Calculated properties

When Gd2O3 (C2/m) is measured, the formation enthalpy is -1819.6 kJ/mol (monoclinic, 298 K). At the r²SCAN level, B-type gadolinia shows a formation energy of -3.71 eV/atom.